Calculated properties

r2SCAN run on hexagonal BaH2 finished: energy of formation = -0.6 eV per atom [expt.: BaH2 (distorted PbCl2 type, Pnma): formation enthalpy -40.9 kcal/mol]
r2SCAN run on calcium platinum rhodium fluoride (Ca6Pt5RhF24) (P-1), (10-1) surface plane finished: surface energy = 0.5 J/m²
r2SCAN run on silver platinum sulfide (AgPt2S3) (R-3m) finished: energy of formation = -0.4 eV per atom
r2SCAN run on V3CrGa2N2 (P3m1) finished: volume = 12 Å³ per atom
HSE06 run on AgKNO4Rb (Pca21) finished: calculated least direct gap = 2.21 eV
PBEsol run on CaNiPd2 intermetallic (P4/mmm), (111) surface plane finished: work function = 3.3 eV
PBEsol run on YCo2Cu3 intermetallic (Cmmm) finished: volume = 14 Å³ per atom
r2SCAN run on Sr3VSb3 (Cmme) finished: energy of formation = -0.9 eV per atom